ordered Cd0.2Zn0.8Se0.8S0.2 [Imm2, no. 44]; hybrid DFT (HSE06); computed bandgap: 2.2 eV
CsLaZnTe3 [Cmcm, no. 63]; G0W0 with spin-orbit coupling; computed bandgap: 2.5 eV; vs expt.: band gap = 2.12 eV (orthorhombic, approximate)
Rb2Zn5Sb4 [Cmcm]; r2SCAN+rVV10; computed bandgap: 0.0 eV
BaSb2B2O7 [R32, no. 155]; hybrid DFT (HSE06); computed bandgap: 3.6 eV